We ran HSEsol on tetragonal Nb₅Ge₃ and found that its a is 10.091 Å and its unit-cell parameter c is 5.075 Å. In experiments on it, a = 10.146, c = 5.136 Å (W5Si3 type).